Computed values

crystal	symmetry	theory	result
yttrium nickel boride YNi₂B₂	#15	r²SCAN+rVV10	density 6.35 g/cm³; energy above competing phases -32 meV/atom; cohesive energy 5.95 eV/atom; states at Fermi level 0.44 per eV per atom
BaLaSc2O5	P4/mmm	DFT-PBE	density 5.48 g/cm³; cohesive energy 6.55 eV/atom; states at Fermi level 0.21 per eV per atom
nickel zirconium sulfide NiZr₄S₈	#216	DFT-r2SCAN	density 4.07 g/cm³; cohesive energy 5.56 eV/atom; states at Fermi level 0.305 per eV per atom
thallium magnesium palladium fluoride Tl₂MgPdF₆	#87	r²SCAN+rVV10	density 7.17 g/cm³; cohesive energy 3.98 eV/atom
sodium lanthanum antimonide Na₃La₂Sb₃	#166	r²SCAN+rVV10	density 5.00 g/cm³; energy above competing phases 48 meV/atom; cohesive energy 3.52 eV/atom
La-Ni-Bi compound La₂NiBi	#62	r²SCAN+rVV10	density 7.88 g/cm³; cohesive energy 4.76 eV/atom; states at Fermi level 0.53 per eV per atom
silver cobalt fluoride AgCoF₃	#65	r²SCAN+U	density 6.05 g/cm³; energy above competing phases 84 meV/atom
magnesium titanium rhodium boride MgTiRh₆B	#216	DFT-PBEsol	density 9.72 g/cm³; states at Fermi level 0.58 per eV per atom
U₄Ge₂C₃	#123	DFT-PBE	density 12.38 g/cm³; cohesive energy 6.36 eV/atom; states at Fermi level 1.501 per eV per atom
barium manganese oxide Ba₈Mn₂O₉	#164	DFT-r2SCAN	density 5.58 g/cm³; energy above competing phases 73 meV/atom; cohesive energy 5.02 eV/atom
Na-Au compound Na₇Au	#225	DFT-PBE	density 2.44 g/cm³; energy above competing phases 67 meV/atom; cohesive energy 1.37 eV/atom; states at Fermi level 0.37 per eV per atom
beryllium vanadium nitride BeVN₂	#186	DFT-r2SCAN	density 4.49 g/cm³; energy above competing phases 114 meV/atom; cohesive energy 5.58 eV/atom; states at Fermi level 0.24 per eV per atom